Computed values

Mg15Bi (space group P-6m2), Li_Mg defect (site 2 of 5), site fraction 1/30
functional: HSE06
density of electronic states g(E) within roughly 0.4 eV on either side of the Fermi level: 0.356 states/eV per atom

Hf2ZrSnSe8 (space group P2/m)
functional: optB88-vdW
density of electronic states g(E) within roughly 0.4 eV on either side of the Fermi level: 0.223 states/eV per atom

YAuBi2 (space group P4/mmm), neutral V_Y defect, 32-atom supercell
functional: r2SCAN
density of electronic states g(E) within roughly 0.4 eV on either side of the Fermi level: 0.472 states/eV per atom

La5Ir2O12 (space group C2/m), neutral O vacancy (site 1 of 4), 38-atom cell
functional: PBEsol
remark: doubtful: the average over energy may be far from the value at the Fermi level itself, and can even change the other way
density of electronic states g(E) within roughly 0.4 eV on either side of the Fermi level: 0.404 states/eV per atom

uranium diboride (UB2) (space group P6/mmm)
functional: r2SCAN+D4
density of electronic states g(E) within roughly 0.4 eV on either side of the Fermi level: 0.920 states/eV per atom

ordered Hf0.5Zr0.5Ga (space group C2), neutral O_i defect, 32-atom supercell
functional: PBEsol
density of electronic states g(E) within roughly 0.4 eV on either side of the Fermi level: 0.507 states/eV per atom

ScHf3Te8 (space group C2/m)
functional: rVV10
density of electronic states g(E) within roughly 0.4 eV on either side of the Fermi level: 0.291 states/eV per atom

CrPt4Cu3 (space group C2/m), Au substituting for Cu (next to 4 Cr and 8 Pt), 1 in 12
functional: HSE06
density of electronic states g(E) within roughly 0.4 eV on either side of the Fermi level: 0.353 states/eV per atom
total spin moment ms of the cell: 14.23 μ_B
largest single-site spin moment (m_max): 3.306 μ_B